r2SCAN meta-GGA run on (10-11)-oriented FeMnGe surface (P-3m1, trigonal), half a plane of Mn termination above Fe finished: outer atoms move out from slab middle (Mn) = -0.63 Å
HSE06 hybrid DFT run on (001)-oriented CuGd2RbSe4 surface (Cmcm, orthorhombic), RbCuSe termination above Se, from the bulk band edges finished: electron affinity = 2.92 eV
PBE0 run on monoclinic HfO2, Mg dopant on a Hf site neighboring a Sc dopant on a Hf site finished: binding energy (positive if they attract) (Mg_Hf(0) + Sc_Hf(-1) → Mg_Hf–Sc_Hf(-1)) = 0.30 eV, binding energy (positive if they attract) (Mg_Hf(-2) + Sc_Hf(-1) → Mg_Hf–Sc_Hf(-3)) = -0.35 eV
r2SCAN with HSE06 band edges run on NbInO4 (C2/m, monoclinic), H interstitial (remark: further charges may be stable) finished: unpaired electrons (charge +1) = 0.00, unpaired electrons (charge 0) = 1, unpaired electrons (charge -1) = 0.00